{"compound": "monoclinic Sr₂SnPbSi (strontium tin lead silicide)", "space_group": "Pm", "system": "+2.4% (010) biaxial strain", "method": "LDA (VWN)", "DOS within ~0.2 eV of E_F [states/eV per atom]": 0.520}
{"compound": "rhombohedral silver gallium telluride", "space_group": "R-3m", "system": "using the InGaTe₂ cell parameters", "method": "DFT-HSE06", "DOS within ~0.2 eV of E_F [states/eV per atom]": 0.464, "Fermi-surface average of v_F [10⁵ m/s]": 5.502}
{"compound": "triclinic iron tetranitride", "space_group": "P-1", "system": "-3% (001) biaxial strain", "method": "DFT-r2SCAN", "DOS within ~0.2 eV of E_F [states/eV per atom]": 0.187, "maximum spin magnetic moment on a single atom [μB]": 0.000, "E_strained − E_unstrained [meV/atom]": 28.73, "mean in-plane stress σ_∥ (positive = tensile) [GPa]": -21.53}
{"compound": "Ta2Se3", "space_group": "P21/m", "system": "-3% biaxial strain in the (010) plane", "method": "DFT-PBEsol", "DOS within ~0.2 eV of E_F [states/eV per atom]": 0.398, "E_strained − E_unstrained [meV/atom]": 23.38, "mean in-plane stress σ_∥ (positive = tensile) [GPa]": -6.613}
{"compound": "monoclinic Au-Ag compound Au₃Ag₂", "space_group": "C2/m", "system": "+2.4% (001) biaxial strain", "method": "MGGAC", "DOS within ~0.2 eV of E_F [states/eV per atom]": 0.249}
{"compound": "tetragonal PbCdSn₂Sb₄ (lead cadmium tin antimonide)", "space_group": "I-4", "method": "SCAN+rVV10", "DOS within ~0.2 eV of E_F [states/eV per atom]": 0.450}
{"compound": "orthorhombic Mo-Pt compound MoPt", "space_group": "Pmma", "method": "HISS", "DOS within ~0.2 eV of E_F [states/eV per atom]": 0.343, "Fermi-surface average of v_F [10⁵ m/s]": 6.641}
{"compound": "cubic Mo-Al compound MoAl", "space_group": "Fd-3m", "method": "vdW-DF2", "DOS within ~0.2 eV of E_F [states/eV per atom]": 0.325}
{"compound": "HfAl7", "space_group": "Fm-3m", "system": "on the lattice of HfGa7", "method": "rev-vdW-DF2", "DOS within ~0.2 eV of E_F [states/eV per atom]": 0.544}
{"compound": "In4NAs3", "space_group": "Amm2", "system": "-2.25% biaxial strain in the (001) plane", "method": "DFT-PBEsol", "DOS within ~0.2 eV of E_F [states/eV per atom]": 0.150, "E_strained − E_unstrained [meV/atom]": 5.179, "mean in-plane stress σ_∥ (positive = tensile) [GPa]": -1.566}
{"compound": "hexagonal ZnAl₂B₆ (zinc aluminum boride)", "space_group": "P6/mmm", "system": "using the MgAl₂B₆ cell parameters", "method": "TM", "DOS within ~0.2 eV of E_F [states/eV per atom]": 0.102}
{"compound": "hexagonal Hf-Pt-Al compound Hf₆PtAl₂", "space_group": "P-62m", "method": "DFT-r2SCAN", "DOS within ~0.2 eV of E_F [states/eV per atom]": 0.730}
{"compound": "hexagonal La-Ag compound LaAg₅", "space_group": "P6/mmm", "method": "WC", "DOS within ~0.2 eV of E_F [states/eV per atom]": 0.631}
{"compound": "Al4Se3Po2", "space_group": "C2/m", "method": "r2SCAN+SOC", "DOS within ~0.2 eV of E_F [states/eV per atom]": 0.280}
{"compound": "MgZr2Rh", "space_group": "P4mm", "system": "at 1.5 GPa", "method": "HISS", "DOS within ~0.2 eV of E_F [states/eV per atom]": 0.373, "Fermi-surface average of v_F [10⁵ m/s]": 4.838}
{"compound": "tetragonal Mo-Mn-Fe-Al compound MoMnFeAl", "space_group": "P4mm", "system": "+1.2% (100) biaxial strain", "method": "MS1", "DOS within ~0.2 eV of E_F [states/eV per atom]": 0.365, "Fermi-surface average of v_F [10⁵ m/s]": 2.896, "E_strained − E_unstrained [meV/atom]": 5.016, "mean in-plane stress σ_∥ (positive = tensile) [GPa]": 5.458}